Computed values

| Formula | Case | Theory | Remark | Result |
|---|---|---|---|---|
| non-crystalline Ga-Zn oxide of metal composition Ga:Zn = 1:1 | O atom (bonded to 2 Ga and 2 Zn at 1.92 to 2.35 Å), no defects, quench #5 | r2SCAN with semicore states | such values missed their lab check; a learned potential made the glass | quadrupole coupling C_Q of ¹⁷O -2.18 MHz |
| hydroxyl-covered anatase TiO$_{2}$(001) with a terminal OH density of 4.7 × 10¹⁴ cm⁻² | C atom (in C11H18OTi; bonded to 3 H and C; one of 5 alike) of the adsorbed product of the step O-H* + O-Ti(C5Me5)(OMe)2* → (O)2Ti(C5Me5)(OMe)* + MeOH (earlier: Ti(C5Me5)(OMe)3 binds at O-H and loses OMe as MeOH), areal coverage of 0.78 per square nanometer | HSE06 ΔSCF on r2SCAN+rVV10 geometries | not checked against measurements; the real surface's full reconstruction is left out; the product may have lower forms | core-level C 1s binding-energy shift (relative to C bonded to 3 H and C in gaseous Ti(C5Me5)(OMe)3) 0.02 eV |